With r2SCAN+rVV10, we obtain for tetragonal P42/nmc Hf$_{0.5}$Zr$_{0.5}$O$_2$ with Sr and W substituting 6.25% and 6.25% of the cations, respectively (zero pressure, one Hf$_{14}$Zr$_{14}$Sr$_2$W$_2$O$_{64}$ SQS) (remark: the tetragonal cell is distorted, and is tetragonal only on average) a Sr effective coordination number of 7.7, an average bond length of Sr of 2.445 Å, a Hf effective coordination number of 6.4, an average bond length of Hf of 2.130 Å, a Zr effective coordination number of 6.4 and an average bond length of Zr of 2.141 Å.